Computed values

- MnScCrTe4 in Imma: r2SCAN+rVV10 modulus of rigidity (G) 18 GPa, E 49 GPa
- YNb3C3 in Cm: PBEsol ρ 7.15 g/cc, electronic density of states at the Fermi level N(E_F) 0.22 per eV per atom
- hexagonal CoAgAs in P-62m: r2SCAN+rVV10 E_form 0.17 eV/atom
- tetragonal Mn2Ti3N5 in P4/mmm: r2SCAN ρ 4.31 g/cc, energy above the lowest-energy combination of other phases 304 meV/atom, E_coh per atom 5.55 eV/atom, electronic density of states at the Fermi level N(E_F) 0.30 per eV per atom